Computed values

Nb$_2$Ta$_2$CN$_3$ (space group No. 187) was studied in DFT (PBE) (remark: doubtful), where its density of states within about 0.2 eV of the Fermi level equals 0.384 states/eV per atom.
Nb$_4$CN$_3$ (space group No. 65) (sheared by +3% between the [001] and [100] axes) was studied in DFT (PBE), where its density of states within about 0.2 eV of the Fermi level equals 0.413 states/eV per atom, its energy relative to the unstrained cell equals 6.909 meV/atom and its shear stress equals 6.655 GPa.
Within DFT (PBE), hcp Re (space group P63/mmc) (at 5 GPa) is found to have a density of states within about 0.2 eV of the Fermi level of 0.858 states/eV per atom and a mean Fermi velocity of 5.440 10⁵ m/s.
Mo3SiO4 (space group Imm2) (on the lattice of Ti3SiO4) was studied in DFT (PBE), where its density of states within about 0.2 eV of the Fermi level equals 0.653 states/eV per atom.
Within optB88-vdW, SnIn$_2$CdO$_6$ (space group No. 187) is found to have a density of states within about 0.2 eV of the Fermi level of 0.096 states/eV per atom.
Within DFT (LDA), MnSrSO$_2$ (space group No. 123) (remark: not the ground state) is found to have a density of states within about 0.2 eV of the Fermi level of 0.549 states/eV per atom, a spin polarisation near the Fermi level of 73.95 % and a largest spin moment on one atom of 2.573 μB.
Fe5Pt3 (space group Im-3m) (on the lattice of Fe5Co3) was studied in AM05, where its density of states within about 0.2 eV of the Fermi level equals 1.315 states/eV per atom, its spin polarisation near the Fermi level equals -68.25 % and its largest spin moment on one atom equals 2.643 μB.
Within DFT (PBEsol), CoMgO$_2$ (space group No. 166) is found to have a density of states within about 0.2 eV of the Fermi level of 0.685 states/eV per atom, a mean Fermi velocity of 1.244 10⁵ m/s, a spin polarisation near the Fermi level of -100 % and a largest spin moment on one atom of 2.557 μB.
Within AM05, AlNi$_2$W (space group No. 225) (under an applied pressure of 12 GPa) is found to have a density of states within about 0.2 eV of the Fermi level of 0.618 states/eV per atom.
Within vdW-DF2, PtSbSe$_3$ (space group No. 12) (at the lattice parameters of PtSbTe$_3$) (remark: doubtful) is found to have a density of states within about 0.2 eV of the Fermi level of 0.330 states/eV per atom.
Within DFT (r2SCAN), MoPdTe$_4$ (space group No. 164) (under an applied pressure of 1 GPa) is found to have a density of states within about 0.2 eV of the Fermi level of 0.552 states/eV per atom.
Cu2ZnSnO4 (space group P-3m1) (+0.75% biaxial strain in the (0001) plane) was studied in AM05, where its density of states within about 0.2 eV of the Fermi level equals 0.583 states/eV per atom and its largest spin moment on one atom equals 0.000 μB.